B1 MgO, Rh-for-Mg substitution (Rh_Mg), charge 0, spin 1/2, about D4h symmetry, nucleus: Mg with 6 O at 1.98 to 2.12 Å, 4.26 Å from the atom with the most spin, mean of 2 alike; DD-PBE0 on HSE06 geometries (remark: the isotropic part lacks core polarization); ²⁵Mg Fermi contact term a_iso -4.38 MHz; anisotropic ²⁵Mg hyperfine coupling constant b (A∥ = a + 2b) -0.41 MHz
alpha-Al2O3 [R-3c], Mg on Al's site next to Mg on Al's site, charge -1, spin 1/2, about C1 symmetry, nucleus: Mg with 6 O at 1.95 to 2.06 Å, part of the defect, 2.02 Å from the atom with the most spin; r2SCAN on HSE06 geometries (remark: the isotropic part lacks core polarization); ²⁵Mg Fermi contact term a_iso 1.81 MHz; anisotropic ²⁵Mg hyperfine coupling constant b (A∥ = a + 2b) -0.26 MHz
diamond (C), Mg–vacancy pair (V_C–Mg_C), charge -3, spin 1/2, about Ci symmetry, nucleus: Mg with 6 C at 2.05 to 2.07 Å, part of the defect, 2.06 Å from the atom with the most spin; DD-PBE0 on HSE06 geometries (remark: the isotropic part lacks core polarization); ²⁵Mg Fermi contact term a_iso 8.33 MHz; anisotropic ²⁵Mg hyperfine coupling constant b (A∥ = a + 2b) -0.22 MHz